DFT results

Task: estimate the PBE0-D3(BJ) result for gaseous AsHMe2.
Answer: total dipole moment 0.99 D, HOMO level -6.85 eV, theoretical E_LUMO − E_HOMO 6.60 eV, ZPE 214.8 kJ/mol, absolute entropy at 298 K (standard state) 309 J/(mol K) and harmonic wavenumber of the most intense infrared absorption 2162 cm-1

Q: What does ωB97X-D3(BJ) give for gaseous PbH4 (name: lead tetrahydride)?
A: The q_Hirshfeld(Pb) is 0.30 e and the charge on each hydrogen atom by Hirshfeld partitioning is -0.08 e.

Q: What does r2SCAN+rVV10 give for the polar Pca2₁ phase of ZrO2 with 6.25 cat.% Si ((111)-oriented film at 0% epitaxial strain, biaxial, one Zr30Si2O64 special quasirandom structure, uniform switching in which polar layers become spacers and vice versa)?
A: The anion switching displacement relative to the cations (mean) is 0.437 Å and the path-averaged Z* per anion is -1.96 e.

Task: estimate the a collision-limit estimate on PBE0-D3(BJ) result for the gas-phase reaction IrCp(CO)(N2) → IrCp(CO) + N2 (remark: not checked against measurements; a ground state's spin is unsure).
Answer: upper bound on log10(k∞/s⁻¹) at 200 °C 2.4, upper bound on log10(k∞/s⁻¹) at 300 °C 5.1 and upper bound on log10(k∞/s⁻¹) at 400 °C 7.0

Task: estimate the LDA result for the polar Pca2₁ phase of Hf0.5Zr0.5O2 with 6.25 cat.% Ce (biaxially strained (-2%) (111) film, one Hf15Zr15Ce2O64 special quasi-random supercell, monodomain state, direction 1 the long axis and direction 3 the polar axis, with P measured from fluorite) (remark: not checked against measurements).
Answer: out-of-plane d33,f of a substrate-clamped film -3.32 pm/V

Q: What does ωB97M-V/SMD//B3LYP-D4 give for the aqueous cleavage of the Si-O bond of SiF3-OPO(OH)2 (a cluster model of phosphosilicate glass) by F⁻ (3 extra explicit H2O, [etchant] = 1 M, associative pathway) (remark: this method missed its lab check)?
A: The Gibbs energy of the fourth transition state relative to the separated reactants (Si-O breaks and 2 H transfers, 25 °C) is -56.5 kJ/mol and the Gibbs energy ΔG of the post-reactive complex relative to the reactants at infinite separation (25 °C) is -83.3 kJ/mol.

Task: estimate the r2SCAN+rVV10 result for the 8-formula-unit BaTiO3 perovskite supercell with 1 Ca substituted for Ba (relaxed to zero stress, R3m symmetry) (remark: not checked against measurements; functionals give different space groups).
Answer: average distance from Ba to its bonded neighbors 2.822 Å, length of the shortest bond to any barium atom 2.754 Å, Ba-site ECoN 11.9, largest barium shift from the ideal position 0.11 Å, average distance from Ca to its bonded neighbors 2.690 Å and length of the shortest bond to any calcium atom 2.509 Å

Q: What does r2SCAN-D4//ωB97X-D3(BJ) give for gaseous allyl (name: allyl radical) (remark: this method's mean absolute error is over its lab check's limit)?
A: The EA_ad is 0.34 eV.

Q: What does transition-state theory on rev-vdW-DF2//r2SCAN+rVV10 (no better than guessing on published processes) give for the initial uptake of tetrakis(dimethylamido)hafnium after the inhibitor C6H6 (100 Pa; a full layer wherever it stays) on bare W(110) versus amorphous Si3N4 with surface densities of 4.3 nm⁻² NH2 and 4.3 nm⁻² NH (precursor pressure of 10 Pa) (remark: this method missed its lab check on sticking probabilities; first steps on ideal surfaces, not a film's selectivity; one patch of a glass that a learned potential made; the slab has a lower form; this approach missed its lab check on selectivity; uptake on W(110) is rough)?
A: The log10(R_W(110)/R_Si3N4) for uptake at 150 °C is -14.9, the log10(R_W(110)/R_Si3N4) for uptake at 250 °C is -12.1 and the log10(R_W(110)/R_Si3N4) for uptake at 350 °C is -10.1.

Q: What does r2SCAN+rVV10 give for Sb-doped m-Hf0.5Zr0.5O2 (P21/c), 12.5 cat% Sb, with 3.12% compensating O vacancies (zero external stress, random alloy modelled by one Hf14Zr14Sb4O62 SQS)?
A: The average Born effective charge of Sb is 4.22 e, the average Born effective charge of Hf is 5.23 e, the average Born effective charge of Zr is 5.35 e and the average Born effective charge of O is -2.66 e.

Task: estimate the a collision-limit estimate on CCSD(T)//PBE0-D3(BJ) with Lindemann falloff result for the gas-phase reaction Ir(CH2CHCHCH2)Cp → Ir(CH2CHCHCH)Cp + H (remark: not checked against measurements).
Answer: log10 of the upper-bound first-order rate constant (s⁻¹) at 300 °C under 100 Pa of N2 -20.2

Task: estimate the r2SCAN ΔSCF on HSE06 geometries result for a Ga atom (bonded to 3 O at 1.83 to 1.98 Å and 1 N at 1.89 Å; bonded to the added N; 3.9 Å into the amorphous InGaZnO4 from the interface) at an O vacancy with added N (charge -1; 2.5 Å into the amorphous InGaZnO4 from the interface) in a stack of amorphous Al2O3 film on amorphous InGaZnO4 (remark: atoms' shifts narrowly missed their lab check; one small model of the interface; includes a wider rearrangement of the stack).
Answer: E_B − ⟨E_B⟩ for Ga 2p (average taken inside the amorphous InGaZnO4 without the defect) -0.51 eV